- TiReS<sub>3</sub>Se in #156: rVV10 (remark: without LO-TO splitting) highest phonon wavenumber at q = 0 (without LO–TO splitting) 382 cm^-1
- Mg<sub>6</sub>GeO<sub>8</sub> in #225: DFT (PBEsol) Voigt–Reuss–Hill shear modulus 104.8 GPa, polycrystalline Young's modulus (Hill) 252.4 GPa, single-crystal elastic constant C11 256.8 GPa, single-crystal elastic constant C12 85.08 GPa, single-crystal elastic constant C44 119.7 GPa